Task: estimate the r2SCAN meta-GGA result for B2 W3 (Cmmm).
Answer: bulk modulus 350 GPa

Q: What does r2SCAN meta-GGA give for As1 Ca1 Co1 H1 (P4/nmm)?
A: The bulk modulus is 66 GPa.

Q: What does r2SCAN+rVV10 give for Mg2 O5 S1 (C2/m)?
A: The bulk modulus is 63 GPa.

Task: estimate the r2SCAN+U+rVV10 result for Ga2 Mn2 S5 (P-3m1).
Answer: bulk modulus 47 GPa

Q: What does r2SCAN+rVV10 give for Sn1 Te2 Y3 (C2/c)?
A: The bulk modulus is 63 GPa.

Task: estimate the r2SCAN meta-GGA result for Ti3Cd3O (Fd-3m).
Answer: bulk modulus 109 GPa

Q: What does r2SCAN meta-GGA give for Ba4 Cu6 Dy2 Ni1 O15 (Cmmm)?
A: The bulk modulus is 121 GPa.

Task: estimate the r2SCAN+rVV10 result for WC-type zirconium monosulfide.
Answer: bulk modulus 151 GPa

Task: estimate the r2SCAN meta-GGA result for NaAu9Zn3 (C2/m).
Answer: bulk modulus 116 GPa

Q: What does r2SCAN meta-GGA give for Ge8 Mn3 O4 S24 Sr8 Zn1 (I-4)?
A: The bulk modulus is 47 GPa.

Task: estimate the r2SCAN+rVV10 result for Bi4 In4 K3 (Immm).
Answer: bulk modulus 30 GPa

Task: estimate the r2SCAN meta-GGA result for Al3 Cu2 (P-3m1).
Answer: bulk modulus 118 GPa

Task: estimate the r2SCAN+rVV10 result for ScMgB (P-3m1).
Answer: bulk modulus 78 GPa

Q: What does r2SCAN meta-GGA give for Ga1 Hf1 Rh2 (I4/mmm)?
A: The bulk modulus is 206 GPa.

Q: What does r2SCAN meta-GGA give for O3 Sc1 Si1 (P-31m)?
A: The bulk modulus is 137 GPa.

Task: estimate the r2SCAN meta-GGA result for cubic double perovskite Sr2CrMoO6.
Answer: bulk modulus 184 GPa